Simulation summary

Q: What does r2SCAN+rVV10//rev-vdW-DF2 give for Ti(CH2)(CH3)(ads) → Ti(CH3)(ads) + CH2(ads) on C54-TiSi2(131), Si/Ti-terminated, Miller indices referred to axes a < b < c (remark: this method puts whole depositions too far uphill)?
A: The ΔE_rxn (species adsorbed separately) is 0.30 eV.

Q: What does HSE06 hybrid DFT give for a tantalum substitutional on cadmium in zinc-blende cadmium(II) telluride in F-43m (total magnetization (μB): 0 for q = +3, 1 for q = +2) (remark: such values missed their lab check)?
A: The E_rel (q = +3, from the q = +2 geometry) is 0.27 eV, the Huang–Rhys factor on the q = +3 potential energy surface, starting from the q = +2 structure is 22, the effective phonon energy ħΩ in charge state +3, along the +3/+2 configuration coordinate is 12 meV, the E_rel (q = +2, from the q = +3 geometry) is 0.30 eV, the Huang–Rhys factor on the q = +2 potential energy surface, starting from the q = +3 structure is 22 and the effective phonon energy ħΩ in charge state +2, along the +3/+2 configuration coordinate is 13 meV.

Task: estimate the PBEsol with a finer k-mesh on r2SCAN+rVV10 geometries result for a ferroelectric Pca2_1 Hf0.5Zr0.5O2(001) film sandwiched between O-terminated RuO2(100) electrodes under short-circuit conditions (8 cation planes thick, ordered alloy, rutile RuO2 strained to fit the film, abrupt single-domain model, polarization counted from cubic fluorite, with 1/2 O removed and 1/2 N added for each outermost cation at its top interface) (remark: not checked against measurements; an electrode reconstructed; an energy is sensitive to spin).
Answer: ΔE (Pup state minus P_down state) 0.28 J/m^2

Task: estimate the rev-vdW-DF2 result for the band of the O-H stretch of weakly hydrogen-bonded OH bonded to Si (one mode per cell) at the reacting site before the step Ge-O-H* + Hf(NMe2)4 → Ge-O-Hf(NMe2)3* + HNMe2 (earlier: GeCl4 binds at O-H and loses Cl as HCl, then H2O replaces the grafted group's Cl with OH, releasing HCl (three times)) on SiO2(101) (α-cristobalite, 4.9 single silanols/nm²) (1.6 nm² supercell).
Answer: average bond length for the stretching mode 0.976 angstrom

Task: estimate the HSE06 on r2SCAN+rVV10 geometries result for polar orthorhombic (Pca21) Hf0.5Zr0.5O2 with Ce on 12.5% of the cation sites ((111) film at -2% biaxial strain, one quasi-random Hf14Zr14Ce4O64 cell, uniform polarization reversal with the polar and spacer layers swapping roles) (remark: not checked against measurements).
Answer: energy barrier to polarisation reversal, ΔEb 19.0 meV per formula unit

Q: What does r2SCAN meta-GGA give for N on O's site next to interstitial Cu in alpha-Al2O3 in R-3c (charge 0, atom: Al with 5 O at 1.83 to 2.17 Å and 1 N at 1.85 Å, 1.9 Å from the defect)?
A: The QTAIM atomic charge of Al in the ground state is 2.50 e and the Bader charge difference Δq of Al (defective minus pristine crystal) is -0.02 e.

Task: estimate the DD-r2SCAN result for an oxygen monovacancy in rutile tin(IV) oxide in P42/mnm (total magnetization (μB): 1 for q = +1, 0 for q = 0) (remark: such values missed their lab check).
Answer: E_rel (q = +1, from the q = 0 geometry) 1.02 eV, Huang–Rhys factor on the q = +1 potential energy surface, starting from the q = 0 structure 38, effective phonon energy ħΩ in charge state +1, along the +1/0 configuration coordinate 22 meV, E_rel (q = 0, from the q = +1 geometry) 0.78 eV, Huang–Rhys factor on the q = 0 potential energy surface, starting from the q = +1 structure 26 and effective phonon energy ħΩ in charge state 0, along the +1/0 configuration coordinate 22 meV

Task: estimate the PBEsol ΔSCF on r2SCAN+rVV10 geometries result for a Ti atom (in C6H18N3Ti; bonded to 3 N, and to 3 N of the surface) of the adsorbed product of the step N-Ti(NEtMe)3* + NH3 → N-Ti(NH2)(NEtMe)2* + HNEtMe (earlier: Ti(NEtMe)4 binds at N-H and loses NEtMe as HNEtMe) on NH/TiN(111) (1 ML, bulk-continuation N sites) (adsorbate coverage of 1.08 per nm²) (remark: not checked against measurements; an idealized termination; the product may have lower forms; less sure for a transition metal in a compound).
Answer: core-level Ti 2p3/2 binding-energy shift (relative to Ti bonded to 4 N in gaseous Ti(NEtMe)4, after adding the adsorbate-free surface's work function) -2.07 eV

Q: What does r2SCAN+rVV10//rev-vdW-DF2 give for SiCl4 adsorbed on Cl-precovered (7.9 nm⁻²) Si-terminated TaSi2(10-12) (1.53 nm² surface supercell) (remark: the same calculation in rev-vdW-DF2 missed its lab check on clean surfaces; the surface itself rearranges; the layer rearranges into a lower form than its reference; may include a further rebuilding of the surface)?
A: The adsorption energy E_ads (negative = bound) is -0.38 eV and the ΔE_ads relative to the clean surface (positive = weaker adsorption) is 0.04 eV.

Task: estimate the rev-vdW-DF2 result for the band of the Si-H stretch of SiH bonded to three Si (4 modes per cell) at the reacting site after the step GeCl4(g) → GeCl3* + Cl* (at two bonded surface atoms (bare Si and bare Si)) on otherwise hydrogen-covered silicon (110) face (1.3 nm² supercell) (remark: the product may have lower forms).
Answer: intensity-weighted mean harmonic frequency 2114 1/cm

Q: What does r2SCAN with HSE06 band edges give for Ru on Zr's site in Pb2ZrTiO6 in R3m (remark: a charge may not be stable; the carriers may be the host's own)?
A: The lowest stable net charge is -4 e.

Q: What does rev-vdW-DF2 give for COD* on Rh(100) (cod: 1,5-cyclooctadiene) (remark: this method missed its lab check)?
A: The adsorption energy E_ads (negative = bound) is -2.36 eV and the E_form using CH4 gas and H2 gas as references is 5.82 eV.

Q: What does optB86b-vdW on r2SCAN geometries give for a tin substitutional on carbon in orthorhombic Mo2C (molybdenum hemicarbide) in Pbcn (remark: not checked against measurements)?
A: The defect formation energy of dissolved Sn, carbon chemical potential from diamond, Sn from its bulk is 7.33 eV.

Q: What does RPBE//r2SCAN+rVV10 give for the etch step (*Ge)3GeH + N2O(g) → (*Ge)2GeH-O-*Ge + N2(g) (N2O inserting O into the Ge-Ge back bond) on Ge(111), with one H on each top Ge atom (1.25 nm² cell) (remark: r2SCAN+rVV10 missed its lab check on barriers; a lower path may exist)?
A: The reaction barrier measured from the adsorbed initial state is 2.25 eV, the ETS (relative to separated reactants) is 2.32 eV, the ΔE‡_rev (adsorbed products → TS) is 3.90 eV and the ΔE_overall (maximum of later-state minus earlier-state energy, incl. desorption) is 2.32 eV.

Task: estimate the ωB97X-D3(BJ) result for gaseous S(OtBu)2 (name: bis(tert-butoxo)sulfur).
Answer: zero-point energy 6.940 eV

Q: What does DFT-LDA give for a bilayer of HfSSe (S-Hf-Se from the bottom) in AbC AbC stacking (stacking written from the bottom layer up, anion sites capitalized) (remark: not checked against measurements)?
A: The perpendicular distance between facing atomic planes of neighbouring layers is 2.837 angstrom, the Δφ (electrostatic potential in vacuum, above minus below) is -63.8 mV, the rigid-layer shear mode frequency is 17.4 1/cm and the interlayer breathing mode frequency in the rigid-layer approximation is 33.1 1/cm.

Q: What does LAK ΔSCF on r2SCAN geometries give for a Zn atom (with a share of the trapped electrons; neighbours O at 1.96, 1.99 and 2.04 Å; nearest metal Ga at 2.39 Å; 4.61 Å from the defect) at an O vacancy holding one H (charge -1; as H on metal; the missing O was bonded to 1 In, 1 Ga and 2 Zn; nearest metals Zn at 1.9 Å, Zn at 2.0 Å, Ga at 2.2 Å, In at 2.2 Å and Ga at 3.4 Å) in amorphous InGaZnO_x (In/Ga/Zn molar ratio 1/4/1) (remark: not checked against measurements; a learned potential made the glass; metals trap two of the electrons, and in HSE06 such forms are almost never as stable as charge +1; includes a lasting rearrangement of the glass; without the cell's charged background, about 0.2 eV higher per unit of positive charge)?
A: The Zn 2p XPS binding energy shift vs. the mean over Zn atoms in the defect-free film is -0.10 eV.

Task: estimate the harmonic transition-state theory on RPBE//rev-vdW-DF2 result for the reaction AlH3(N(CH3)3)* → AlH3* + N(CH3)3* on Al-terminated RuAl(100) precovered with 2.5 acac per nm² (1.61 nm² cell, acac: acetylacetonate) (remark: the barrier may be too high, as the path starts above the reactants' lowest state; may be too fast, as any rise to the separated fragments isn't counted; the reactant is unbound in this method, so this means little).
Answer: log₁₀ of the forward rate constant kf (s⁻¹) at 200 °C 9.3, log₁₀ of the forward rate constant kf (s⁻¹) at 300 °C 10.1 and log₁₀ of the forward rate constant kf (s⁻¹) at 400 °C 10.7

Task: estimate the HSE06 hybrid DFT result for Mo on Al's site in wurtzite AlN in P63mc (net spin 1 μB at charge +2 and 2 μB at charge +1) (remark: such barriers missed their lab check, and real ones can be far lower).
Answer: Marcus hole-capture barrier, q = +1 0.24 eV

Q: What does ωB97M-V//ωB97X-D3(BJ) give for the vapor-phase oxidative addition (OA) step W(CO)5 + HF → WHF(CO)5 (remark: this method missed its lab check on activation energies)?
A: The enthalpy of the singlet transition state relative to the separated reactants at 298 K is 51.1 kJ mol⁻¹.

Q: What does HSE06 ΔSCF on r2SCAN+rVV10 geometries give for an F atom (bonded to 2 Zn of the surface) of reacted F2 (split into 2 × F (on Zn)) on fluorinated ZnO(10-10) (wurtzite) with F at 11.9 per nm² (adsorbate coverage of 0.75 per nm²) (remark: its lab check passed, but had no case like this; the surface is metastable, as it has a lower form; other products may be lower)?
A: The EB(F 1s) (adsorbate-free surface E_vac = 0, calibrated to one experimental line) is 691.48 eV.

Task: estimate the DD-PBE0 on HSE06 geometries result for a nitrogen substitutional on oxygen paired with a titanium substitutional on magnesium in cubic MgO (magnesium monoxide) in Fm-3m (charge -1, spin 1, about C2 symmetry, nucleus: Ti with 1 N at 2.08 Å and 5 O at 2.19 to 2.20 Å, part of the defect and with the most spin) (remark: transition-metal guests' couplings missed their lab check; the orbital term is left out, and may be large).
Answer: dipolar hyperfine constant T for ⁴⁷Ti (A∥ = a_iso + 2T) -5.99 MHz

Task: estimate the r2SCAN+rVV10 result for CoCp2 adsorbed on bare monoclinic HfO2(001) (adsorbed as the whole molecule, 0.95 per square nanometre) (remark: partly dissociated, with a bond stretched by over 18%; the surface is metastable, as it has a lower form; a bond of the surface opens).
Answer: net Bader charge of the adsorbate 0.07 e, vacuum energy level shift on adsorption -1.09 eV and adsorbate spin magnetic moment from Hirshfeld partitioning (absolute value) 1.00 μ_B

Q: What does PBEsol ΔSCF on r2SCAN+rVV10 geometries give for a C atom (in CH2AlCl; bonded to 2 H and Al, and to C of the surface) of reacted AlMe2Cl (split into CH2AlCl (on C), CH3 (on C) and H (on C)) on (2×1)-reconstructed bare diamond(100) surface with unbuckled dimers (adsorbate coverage of 0.99 per nm²) (remark: its lab check passed, but had no case like this; other products may be lower)?
A: The EB(C 1s) (adsorbate-free surface E_vac = 0, calibrated to one experimental line) is 289.38 eV and the XPS chemical shift of C 1s from the substrate component is -1.68 eV.

Q: What does r2SCAN meta-GGA give for aluminum substituted for silicon at the (114)[1-10] symmetrical tilt grain boundary in C11b-structured MoSi2 (Γ = 1/0.81 atoms/nm²) (remark: not checked against measurements; the host has moments that may be an artifact; the fracture surfaces are metastable)?
A: The Rice-Wang ΔW_sep per solute, no solute migration to a better surface site after cleavage (< 0 embrittling) is 0.19 eV, the change in the Griffith work of interfacial separation due to the solute (solute left at the site where cleavage finds it) is 0.04 J/m^2 and the as-cleaved fracture-surface segregation energy relative to substitutional solute in bulk MoSi2 (negative = attractive) is 0.16 eV.

Task: estimate the DFT-LDA result for Sr-site-substituted SrTiO3 in the perovskite structure (2 Pb per 8 f.u.) (single SQS realization in space group Pm, no external stress, a ≤ b ≤ c in the pseudocubic frame) (remark: not checked against measurements; the cell is polar, so this may be a frozen ferroelectric's response; omits the quantum motion that keeps real SrTiO3 non-polar; includes local shifts around the defects).
Answer: ionic dipole moment per unit volume from formal charges 15.7 μC/cm²

Task: estimate the r2SCAN meta-GGA result for a carbon substitutional on silicon paired with a hafnium substitutional on silicon in beta-trisilicon tetranitride (lowest-energy configuration for each charge state) (remark: the supercell may bias an open shell's anisotropy; not checked against measurements).
Answer: linear strain dependence of the formation energy under in-plane biaxial tension on (001), defect charge +1, Fermi level pinned at the valence band edge -258 meV/%, strain derivative of the defect formation energy for uniaxial stress along [100] (tensile strain positive), charge state +1, EF at the VBM, minimum over defect orientations -212 meV/% and maximum strain derivative of the defect formation energy over orientations, uniaxial tension along [100], charge state +1, Fermi level at the VBM 86 meV/%

Task: estimate the HSE06 on r2SCAN geometries result for a Zn atom (bonded to 4 O; 3.89 Å from the defect) at an O vacancy (charge +2; the missing O was bonded to 3 In and 1 Zn; nearest metals In at 2.1 Å, In at 2.4 Å, In at 2.7 Å, Zn at 2.8 Å and Zn at 3.4 Å) in amorphous In-Ga-Zn oxide (In:Ga:Zn = 2:1:3) (remark: such values missed their lab check; a learned potential made the glass; includes a lasting rearrangement of the glass).
Answer: C_Q (e²qQ/h) of ⁶⁷Zn 22.3 MHz

Task: estimate the r2SCAN-D4/SMD//B3LYP-D4 result for the aqueous cleavage of the Si-C bond of SiH-CH2 at a corner of the cage Si4(CH2)6, whose other corners bear H (a cluster model of SiC) by OH⁻ (3 further explicit waters, etchant at 1 mol/L, direct path with no adduct) (remark: this method missed its lab check).
Answer: activation free energy at 25 °C (largest rise from the reactants or any earlier minimum) 134.4 kJ mol⁻¹ and decadic logarithm of the Eyring–Polanyi rate per bond in s⁻¹ at 25 °C with etchant at 1 mol dm⁻³ -10.8

Q: What does G0W0@ωB97X-D3(BJ)//ωB97X-D3(BJ) give for gaseous TiCl3(SMe) (name: trichloro(methanethiolato)titanium) (remark: not checked against measurements)?
A: The binding energy of occupied level 7, counted from the highest, with levels of like energy grouped is 13.5 eV, the binding energy of occupied level 8, counted from the highest, with levels of like energy grouped is 13.7 eV, the binding energy of occupied level 9, counted from the highest, with levels of like energy grouped is 15.7 eV, the binding energy of occupied level 10, counted from the highest, with levels of like energy grouped is 20.6 eV, the binding energy of occupied level 11, counted from the highest, with levels of like energy grouped is 24.7 eV and the binding energy of occupied level 12, counted from the highest, with levels of like energy grouped is 24.8 eV.

Q: What does rev-vdW-DF2 on r2SCAN+rVV10 geometries give for the reaction B-N + H2S → B-SH + H-N of one molecule with one B-N bond in threefold-coordinated (sp²) amorphous BN (one bond chosen for a low-lying TS, d(B–N) = 1.41 Å, ∠B–N–B = 112° and 123° from this bond, 3 N on the attacked B, 3 B on the leaving N) (remark: barely checked against measurements; the glass is a bond-switching model; other bonds change too; probably about 0.2 eV too low, to judge by coupled cluster on molecules; the highest of 2 saddles; the attacked bond doesn't fully break)?
A: The barrier height ΔE‡ relative to the infinitely separated molecule and glass is 0.00 eV and the transition-state energy above the molecule's lowest state beside the bond is 0.49 eV.

Q: What does RPBE give for the H-decorated Σ3(112)/[1-10] STGB in fcc-Al (solute coverage of 1.28 nm⁻²) (remark: the same calculation in r2SCAN missed its lab check)?
A: The segregation energy at the most favorable segregation site, referenced to the lowest-energy bulk Al site (negative means segregation is favorable) is -0.26 eV.